{"compound": "a-SiO₂ (4.1 OH/nm²)", "system": "Si atom (in H8NSi3; bonded to 2 H and N, and to O of the surface) of the adsorbed product of the step O-H* + SiH3(NSi2H6) → O-SiH2(NSi2H6)* + H2, surface coverage 0.69 nm⁻²", "method": "r2SCAN on r2SCAN+rVV10 geometries", "remark": "one small patch, and a learned potential made the glass; the surface is metastable, as it has a lower form; the product may have lower forms", "Si Bader charge (ground state) [e]": 2.91, "q_Bader(Si) with the core hole (hole charge included) [e]": 2.54, "extra electrons in the adsorbate's Bader volumes with the core hole relative to the ground state (overestimate of charge transfer)": 0.21}